Calculated properties

With SevenNet-0 (machine-learned potential), we obtain for Sc$_2$Y$_3$GaN$_6$ in P4mm, No. 99 a volume of 13.1 Å³ per atom.
With GFN1-xTB (tight binding), we obtain for CuAu-ordered AlGaAs$_2$ in P-4m2, No. 115 ((110) biaxial strain, ε = -1.5%) an energy relative to the unstrained cell of 2.761 meV/atom and a mean in-plane stress, positive in tension of -1.314 GPa.